Computed values

crystal, symmetry, case, theory, specific surface energy [J m-2]
Cu4Al4MoO4(SO4)7, Cm, (021) surface plane, DFT (r2SCAN), 0.54
Fe3Pd13, P4/mmm, (100) surface plane, DFT (r2SCAN), 1.81